r2SCAN gives CoCu$_{2}$O$_{2}$Se$_{2}$Sr$_{2}$ (I4/mmm, no. 139) a shear modulus G of 38.0 GPa, a Young's modulus of 99.2 GPa, a transverse contraction ratio of 0.30, a mass density of 6.13 g/cm^3, a bulk modulus of elasticity of 79.8 GPa and a universal anisotropic index of 0.56.
HSE06 gives SrMoO3 (C2/m) a calculated E$_{g}$ of 1.1 eV.